{"compound": "orthorhombic Ag2CdGeS4", "space_group": "Pna21", "system": "(1 1 0) facet, terminated by CdGeS2 over AgCdS, from the bulk band edges", "method": "HSE06 hybrid DFT", "E_vac − E_CBM [eV]": 4.63}
{"compound": "monoclinic AgPd(SO4)2", "space_group": "C2/m", "system": "(1 0 0) facet, terminated by O over O and S, from the bulk band edges", "method": "r2SCAN meta-GGA", "E_vac − E_CBM [eV]": 7.53}